DFT results

Within r²SCAN with semicore states, an O atom (bonded to 1 Ga and 2 Zn at 1.83 to 1.95 Å) in amorphous oxide with a metal composition of In:Ga:Zn = 1:1:2 (defect-free, quenched sample 1) (remark: such values missed their lab check; a learned potential made the glass; the sign means little, as η is near 1) is found to have a quadrupole coupling C_Q of ¹⁷O of -2.44 MHz.
Ni at the Be position (Ni_Be) in bromellite (BeO) was studied in r²SCAN with HSE06 band edges (remark: less sure for a partly filled d or f shell; the host's gap may be too narrow; this method missed its lab check), where its transition level above valence band (+1/0) equals 2.45 eV, its transition level below conduction band (+1/0) equals 7.11 eV, its transition level above valence band (0/-1) equals 5.73 eV, its transition level below conduction band (0/-1) equals 3.84 eV, its transition level above valence band (-1/-2) equals 7.82 eV and its transition level below conduction band (-1/-2) equals 1.75 eV.
[TiCl5(H2O)]− in water (octahedral, singlet) was studied in B3LYP-D4/C-PCM with no outer waters, where its highest harmonic wavenumber equals 3807 cm-1.
Within r²SCAN on HSE06 geometries, a vacancy–O defect pair (V_N–O_N) in beta-Si3N4 [P63/m] (charge +1, spin 1/2, on the N site with 3 Si at a mean 1.73 Å and the N site with 3 Si at a mean 1.74 Å, about Cs symmetry, nucleus: Si with 3 N at 1.72 to 1.75 Å, 2.71 Å from the atom with the most spin) (remark: this charge is never the stable one) is found to have a net spin on the atom (in its Voronoi cell) of 0.167 electrons.
Within rev-vdW-DF2 on r²SCAN+rVV10 geometries, one Pd atom on a suspended 1H-MoS2 monolayer having a single upper-face S vacancy, with 4% biaxial tensile strain (remark: the same calculation in r2SCAN+rVV10 missed its lab check) is found to have a binding energy (at its deepest site, against the free atom, positive if bound) of 4.47 eV, an energy relative to the free atom (at the transition state for passing through) of -0.44 eV, an energy relative to an adatom on the pristine sheet (at its deepest site) of -1.90 eV and an energy relative to an adatom on the pristine sheet (at the transition state for passing through) of 2.13 eV.
The band of the antisymmetric Hf-N stretch of N bonded to two C and Hf (mixed with the rock of CH3 bonded to N; 2 modes per cell) at the reacting site after the step Si-H* + Hf(NMe2)4 → Si-Hf(NMe2)3* + HNMe2 on H-passivated Si0.5Ge0.5(100)-2×1 surface with one H atom per dimer atom (1.2 nm² cell) was studied in r²SCAN+rVV10 (remark: one random arrangement of the alloy; the product may have lower forms), where its mean length of the stretching bonds equals 2.006 Å, its Cartesian force constant between the bond's two atoms (along the bond) equals 20.2 eV/Å² and its share of the named motion in the band equals 48 %.
Within r²SCAN on r²SCAN+rVV10 geometries, a surface O atom (bonded to H and Ga, and to Si of the adsorbate; 1.4 Å below the adsorbate-free surface's top heavy atom) beside intact adsorbed SiH3(NMe2) on InGaZnO4 (amorphous, 6.9 surface OH per nm²) (coverage 0.86 per nm²) (remark: one small patch, and a learned potential made the glass; the surface is metastable, as it has a lower form; partly dissociated, with a bond stretched by over 18%) is found to have a Bader charge of O (ground state) of -1.44 e and a Bader charge of O (with the core hole, counting its charge) of -0.96 e.
Reacted SiMe3Cl (split into C3H9Si (on O) and Cl (on Ti)) on bare, unpassivated (101) surface of the anatase polymorph of TiO2 (coverage 0.86 per nm²) was studied in r²SCAN on r²SCAN+rVV10 geometries (remark: other products may be lower), where its shift of the vacuum level by the adsorbate (relative to the adsorbate-free surface) equals -0.27 eV.
Within RPBE//rev-vdW-DF2, the reaction Ti(C2H4)CpCl2* → TiCpCl2* + C2H4* on Al-terminated Al3Ti(110) (remark: the top lies below the separated reactants or products) is found to have an activation barrier from the adsorbed reactant of -0.02 eV.
Within B2GP-PLYP-D3(BJ)//ωB97X-D3(BJ), the gas-phase dissociative ionization e⁻ + MgCp(SMe) → MgCp⁺ + SMe + 2 e⁻ (remark: not checked against measurements) is found to have a thermochemical threshold energy at 0 K of 9.81 eV.
Within r²SCAN+rVV10, pseudomorphic Pd on clean ZrN(100) (3 monolayers) is found to have a work function of 4.47 eV, a shortest distance from the first layer to substrate N of 2.09 Å, a Bader charge per atom of the first layer of -0.25 e, a magnitude of the top layer's Hirshfeld spin moment per atom of 0.26 μB and a top layer's d-band centre relative to the Fermi level of -1.81 eV.
Within transition-state theory on optB88-vdW//r²SCAN+rVV10 (no better than guessing on published processes), the initial uptake of bis(ethylcyclopentadienyl)ruthenium after the inhibitor butylphosphonic acid (100 Pa; a layer with a one-molecule gap in each cell wherever it stays) on bare Ru(0001) vs. hydroxylated monoclinic ZrO2(-111) (4.5 bridging OH nm⁻²) (precursor at 10 Pa) (remark: r2SCAN+rVV10 missed its lab check on sticking probabilities; first steps on ideal surfaces, not a film's selectivity; the limits are for a further step that takes 1 s or no time; this approach missed its lab check on selectivity; uptake on Ru(0001) is rough; uptake on ZrO2 is rough) is found to have a lower limit of log10 of the uptake rate on Ru(0001) over that on ZrO2 (150 °C) of -18.1 and a upper limit of log10 of the uptake rate on Ru(0001) over that on ZrO2 (150 °C) of 6.7.